compound & system & theory & remark & result \\
\hline
0.50 ML O/W(110) in the (2×1) phase (3-fold hollow sites) & reaction Ru(EtCp)2 → C14H17Ru* + H* (by C-H scission, on the surface's metal atoms; Ru(EtCp)2 = bis(ethylcyclopentadienyl)ruthenium), A = 1.13 nm² per cell & rev-vdW-DF2//r2SCAN+rVV10 & r2SCAN+rVV10 missed its lab check on barriers & activation barrier (from the adsorbed state) 0.59 eV; transition-state energy (relative to the separated reactants) -0.26 eV \\
clean (100) surface of TiN & reaction Ru(EtCp)2 → C14H17Ru* + H* (by C-H scission, on the surface's metal atoms; Ru(EtCp)2 = bis(ethylcyclopentadienyl)ruthenium) at a full inhibitor layer of (dimethylamino)dimethyl(octyl)silane (bound by SiMe2(nOct)(NMe2) → SiC12H28N* + ½ H2; 1.1 per nm²), A = 1.78 nm² per cell & rev-vdW-DF2//r2SCAN+rVV10 & not checked against measurements; its electronic state is in doubt & activation barrier (from the adsorbed state) 1.86 eV \\
native oxide of Co metal (wurtzite CoO(0001) model, 5.7 bridging OH groups per nm²) & reaction C3H9Si* + H2O → C3H10OSi + H* at a full inhibitor layer of (dimethylamino)trimethylsilane (bound by SiMe3(NMe2) + H* → SiC3H9* + C2H7N; 2.8 per nm²), A = 1.40 nm² per cell & rev-vdW-DF2//r2SCAN+rVV10 & r2SCAN+rVV10 missed its lab check on layers' densities and losses; a higher saddle may lie on the way; a lower path may exist; includes a rearrangement of the surface; the saddle covers only part of the step; this method nearly closes the oxide's gap & activation barrier (from the adsorbed state) 1.21 eV \\
amorphous HfO$_{2}$ with 6.7 OH per nm² after the reaction O-H* + MoCp2H2 → O-MoH(C$_{5}$H$_{5}$)$_{2}$* + H$_{2}$ & reaction MoH(C5H5)2* + H2 → MoH2(C5H5)* + CpH, A = 1.19 nm² per cell & r2SCAN+rVV10 & not checked against measurements; a lower path may exist; one patch of a glass that a learned potential made; the reference surface relaxed to a lower form & activation barrier (from the adsorbed state) 1.85 eV; transition-state energy (relative to the separated reactants) 1.74 eV \\
β-Si3N4(0001) with 6.0 OH and 6.0 NH per nm², carrying the product of O-H* + Ru(EtCp)(NC4H4) → O-Ru(EtCp)* + pyrrole & reaction Ru(EtCp)* + H2 → RuH(EtCp)* + H* (with that H on an atom that held the fragment), A = 1.50 nm² per cell & HSE06-D3(BJ)//r2SCAN+rVV10 & not checked against measurements; the slab has a lower form & activation barrier (from the adsorbed state) 1.08 eV; transition-state energy (relative to the separated reactants) 0.45 eV; reaction energy (from the separated reactants to the adsorbed products) -0.23 eV \\
clean Cu(111) surface & reaction Hf(MeCp)2Me2 → Hf(MeCp)Me2* + MeCp* (Hf(MeCp)2Me2 = dimethylbis(methylcyclopentadienyl)hafnium), A = 1.48 nm² per cell & RPBE//r2SCAN+rVV10 & r2SCAN+rVV10 missed its lab check on barriers; the saddle may be that of another motion & activation barrier (from the adsorbed state) 2.05 eV; transition-state energy (relative to the separated reactants) 2.68 eV \\
Si(100)-(2×1), with one H on each dimer atom, carrying the product of Si-H* + Ru(dmpd)2 → Si-Ru(dmpd)* + Hdmpd (with further changes of bonds) & reaction RuH(dmpd)* + H2 → RuH2* + Hdmpd, A = 1.18 nm² per cell & r2SCAN+rVV10 & not checked against measurements; a higher saddle may lie on the way; includes a rearrangement of the surface; other bonds change too; the precursor's own reaction is doubtful & activation barrier (from the adsorbed state) 1.07 eV \\
clean Ru(0001) surface & reaction Co(iPr-amd)2 → C16H33CoN4* + H* (by C-H scission; Co(iPr-amd)2 = bis(N,N'-diisopropylacetamidinato)cobalt), A = 1.57 nm² per cell & rev-vdW-DF2//r2SCAN+rVV10 & r2SCAN+rVV10 missed its lab check on barriers; the adsorbed molecule has a nearly broken bond & activation barrier (from the adsorbed state) 0.45 eV \\
Al$_{2}$O$_{3}$ (amorphous, 7.2 surface F per nm²) & reaction F* + Hf(NEtMe)4 → NEtMe* + HfF(NEtMe)3 (Hf(NEtMe)4 = tetrakis(ethylmethylamido)hafnium), A = 2.22 nm² per cell & HSE06-D3(BJ)//r2SCAN+rVV10 & r2SCAN+rVV10 missed its lab check on barriers; a lower path may exist; includes a rearrangement of the surface; one patch of a glass that a learned potential made; the saddle may be that of another motion; the slab has a lower form & activation barrier (from the adsorbed state) 2.59 eV \\
Si$_{0.5}$Ge$_{0.5}$(100)-(2×1):Cl (1 Cl per dimer atom) & reaction Cl* + Si3H8 → H* + SiH(SiH3)2Cl, A = 1.22 nm² per cell & rev-vdW-DF2//r2SCAN+rVV10 & r2SCAN+rVV10 missed its lab check on barriers; one random arrangement of the alloy & activation barrier (from the adsorbed state) 1.34 eV; transition-state energy (relative to the separated reactants) 1.03 eV \\
clean Mo(110) surface & reaction [C8H17O3P]H* + MoCl5 → [C8H17O3P]MoCl4* + HCl at a full inhibitor layer of octylphosphonic acid (bound by OctPO3H2 → PC8H18O3* + ½ H2; 5.9 per nm²), less one molecule per cell,, A = 1.54 nm² per cell & optB88-vdW//r2SCAN+rVV10 & not checked against measurements; a higher saddle may lie on the way; from a constrained structure, not a true saddle; the adsorbed precursor is ionized, so this holds only at about one per cell; the reference layer relaxed to a lower form & activation barrier (from the adsorbed state) 1.71 eV \\
α-cristobalite SiO$_{2}$(101) (Si-H coverage 4.9 nm⁻²) & reaction Si-H* + Hf(MeCp)2Me(OMe) → Si-OMe* + HfH(MeCp)2Me (Hf(MeCp)2Me(OMe) = methoxo(methyl)bis(methylcyclopentadienyl)hafnium), A = 1.63 nm² per cell & optB88-vdW//r2SCAN+rVV10 & r2SCAN+rVV10 missed its lab check on barriers; a lower path may exist & activation barrier (from the adsorbed state) 1.20 eV; transition-state energy (relative to the separated reactants) 0.35 eV \\
amorphous MoO3 with 4.1 OH per nm² (a model of molybdenum's native oxide), carrying the product of O-H* + Mo(NtBu)2(NMe2)2 → O-Mo(NtBu)2(NMe2)* + HNMe2 & reaction Mo(NtBu)2(NMe2)* + H2 → MoH(NtBu)2* + HNMe2, A = 1.46 nm² per cell & r2SCAN+rVV10 & not checked against measurements; from a constrained structure, not a true saddle; one patch of a glass that a learned potential made & activation barrier (from the adsorbed state) 1.03 eV; transition-state energy (relative to the separated reactants) 0.93 eV \\
Cu$_{2}$O(100) with bridging OH at an areal density of 5.6/nm², standing in for copper's native oxide & reaction Ru(cymene)(chd) → C16H21Ru* + H* (by C-H scission, and then H2O leaves to the gas, taking the surface's OH with it; Ru(cymene)(chd) = (1,3-cyclohexadiene)(p-cymene)ruthenium), A = 1.43 nm² per cell & rev-vdW-DF2//r2SCAN+rVV10 & r2SCAN+rVV10 missed its lab check on barriers; a lower path may exist; crowded by its periodic images & activation barrier (from the adsorbed state) 1.53 eV \\
amorphous TiO$_{2}$ at an OH density of 4.1 per nm² on which Ru(cymene)(chd) has bound as O-Ru(cymene)(chd·H)* by taking H from a surface O-H* & reaction Ru(cymene)(chd·H)* + H2 → RuH(cymene)(chd·H)* + H* (with that H on an atom that held the fragment, and then RuC16H24 leaves to the gas), A = 1.46 nm² per cell & rev-vdW-DF2//r2SCAN+rVV10 & not checked against measurements; a lower path may exist; one patch of a glass that a learned potential made & activation barrier (from the adsorbed state) 1.17 eV; transition-state energy (relative to the separated reactants) 1.08 eV \\
a-Ta$_{2}$O$_{5}$ (4.7 OH/nm²) bearing O-MoOCl$_{3}$* from O-H* + MoOCl$_{4}$ → O-MoOCl$_{3}$* + HCl & reaction MoOCl3* + H2 → MoHOCl2* + HCl, A = 1.27 nm² per cell & HSE06-D3(BJ)//r2SCAN+rVV10 & not checked against measurements; a lower path may exist; one patch of a glass that a learned potential made; the precursor's own reaction is doubtful; the slab has a lower form & activation barrier (from the adsorbed state) 1.06 eV; transition-state energy (relative to the separated reactants) 0.95 eV \\